DFT results

skutterudite cobalt triarsenide by r²SCAN+rVV10 -> elastic constant C$_{33}$ 278 GPa, elastic constant C$_{44}$ 90.3 GPa, elastic constant C$_{66}$ 90.3 GPa
rock-salt silver bromide [Fm-3m, No. 225] by r²SCAN0 -> elastic constant C$_{33}$ 63.9 GPa, elastic constant C$_{44}$ 8.3 GPa, elastic constant C$_{66}$ 8.3 GPa [experimental value: C44 7.24 GPa (NaCl type, single crystal, 300 K, adiabatic)]